Calculated properties

r²SCAN+rVV10 predicts that NaAg₂TaS₄ (space group I-42m) has a mean Bader charge (Na) of 0.87 e, a mean Bader charge (Ag) of 0.46 e, a mean Bader charge (Ta) of 2.09 e and a mean Bader charge (S) of -0.97 e. r²SCAN+rVV10 gives Y2SnTe (space group I41/amd) a shear modulus of 36.9 GPa, a Young's modulus of 92.0 GPa, a Poisson ratio of 0.25, a density of 5.94 g/cm³, a hydrostatic bulk modulus of 60.4 GPa and a universal anisotropy index of 1.4. r2SCAN predicts that La₂PdAu (space group Pmc2₁) has a resistivity times mean free path along worst axis of 23.0 ×10⁻¹⁶ Ω m². r2SCAN predicts that Sc6CSe3S2 (space group C2/m) has an elastic constant (C11) of 183 GPa, an elastic constant (C12) of 47.9 GPa, an elastic constant (C13) of 61.7 GPa, an elastic constant (C22) of 181 GPa, an elastic constant (C23) of 60.0 GPa and an elastic constant (C33) of 180 GPa. r2SCAN gives Ni₂Pd₃Cu₃ (space group Immm) a plasma frequency of 4.99 eV, a rms Fermi velocity of 4.14 ×10⁵ m/s, a resistivity times mean free path of 11.0 ×10⁻¹⁶ Ω m², a lowest plasma frequency of 4.64 eV, a highest plasma frequency of 5.57 eV and a resistivity times mean free path along best axis of 9.36 ×10⁻¹⁶ Ω m². In the lab, BaSr2TeO6 (phase not stated) shows an optical gap of 5.11 eV (powder, doped with Dy3+, x = 0.04, diffuse reflectance Tauc plot). HSE06 gives BaSr2TeO6 (space group P21/c) a calculated least direct gap of 5.24 eV, a calculated band gap with spin-orbit coupling of 4.94 eV and a calculated least direct gap with spin-orbit coupling of 5.24 eV. r2SCAN gives Ba₂Au₇Ga (space group P-4m2) an energy of formation of -0.53 eV/atom. r2SCAN gives KMoO2(AsO4) (space group Pnma) a calculated least direct gap of 3.24 eV. r²SCAN+rVV10 predicts that CsNaTlAs (space group Imm2) has a nearest neighbours (Tl–As) of 2.80 Å, a nearest neighbours (Na–As) of 2.89 Å and a nearest neighbours (Cs–As) of 3.58 Å. r²SCAN+U+rVV10 shifted to the HSE06 gap predicts that K2NaVBr6 (space group Fm-3m) has a direct absorption at 589 nm of 0.00 per μm and an efficiency of an ideal solar cell 0.5 μm thick by direct absorption of 7.8 %. r2SCAN predicts that Tl3Cr2PuS6 (space group C2/m) has a states at Fermi level with spin-orbit coupling of 0.25 per eV per atom. r²SCAN+rVV10 predicts that beta-AgI (space group P63mc) has a mean Bader charge (Ag) of 0.34 e and a mean Bader charge (I) of -0.34 e.